Simulation summary

* 2H-AlN, vanadium substitutional on aluminum, charge 0, spin 1, about C3v symmetry, nucleus: N with 3 Al at 1.88 Å and 1 V at 2.01 Å, 2.01 Å from the atom with the most spin: r2SCAN on HSE06 geometries CQ(¹⁴N) 0.06 MHz, net spin within the atom's Voronoi cell 0.030 electrons